LiTi3S6 (P-3m1)
functional: GFN1-xTB (tight binding)
remark: doubtful: it relaxed to a cell whose proportions differ from the given one's by over 8%
mean density of states in a window of roughly ±0.4 eV centred on EF: 0.822 states/eV per atom

K (Im-3m), neutral K interstitial, 32-atom cell
functional: PBEsol
mean density of states in a window of roughly ±0.4 eV centred on EF: 0.771 states/eV per atom

NbMo3S8 (Pmm2), P substituting for S (site 3 of 4), 6.25% P
functional: PBE+D3(BJ)
remark: doubtful
mean density of states in a window of roughly ±0.4 eV centred on EF: 0.341 states/eV per atom

ordered Ta0.5Nb0.5C (P4/mmm, tetragonal), neutral Nb-on-Ta antisite defect, periodic cell with 32 atoms
functional: revTPSS
mean density of states in a window of roughly ±0.4 eV centred on EF: 0.334 states/eV per atom